Computed values

Q: What does r2SCAN give for an O interstitial near the Al2O3/GaN(0001) interface (3.8 Å on the Al2O3 side of interface 1 (Ga-face GaN(0001)/a-Al2O3), bonded to 2 Al + 1 O at charge 0 and to 3 Al at charge -2) (remark: one site in one model; the same calculation in HSE06 missed its lab check)?
A: The E(0/-2) − EV, with EV of GaN is 0.51 eV.

Task: estimate the r2SCAN result for the recoil ejection of AlF from the surface of initially bare α-Al2O3(0001), then modified (O replaced by 2 F: 7.3 per nm²) (kick along the outward normal to the group AlF as a whole, which has 1 Al-O and 2 Al-F bonds to the surface and whose Al lies 0.88 Å below the highest atom, 1.37 nm² cell at 0 K).
Answer: average QTAIM charge of the O atoms directly bonded to it before the impulse -1.63 e

Q: What does r2SCAN give for an added boron atom in amorphous Ti60Ni40 (cell-averaged, highest barrier point of the easiest cell-spanning diffusion path) (remark: a learned potential made the glass)?
A: The B–host nearest-neighbor distance is 1.91 angstrom and the Nc of B is 6.3.

Q: What does r²SCAN+rVV10 give for one He atom in amorphous Y2O3 network (remark: not checked against measurements; a learned potential made the glass; in some cells counted from a lower form of the glass)?
A: The median lowest-site insertion energy E_ins (5 cells, free-gas reference, negative = bound) is 0.24 eV and the E_sol + ΔZPE (lowest-energy site, free-gas reference, negative if bound, median of 5 cells) is 0.30 eV.